DFT results

Q: What does DFT (PBEsol) give for K4TlF5 (I4)?
A: The compression modulus is 34 GPa.

Task: estimate the PET-OMat-S (machine-learned potential) result for CdTa8 (I4/mmm, No. 139).
Answer: compression modulus 170 GPa

Q: What does HSE06 hybrid DFT give for SnAuIn (F-43m, No. 216)?
A: The compression modulus is 69 GPa.

Q: What does DFT (PBEsol) give for Ta2TiW5 (Pmm2)?
A: The compression modulus is 259 GPa.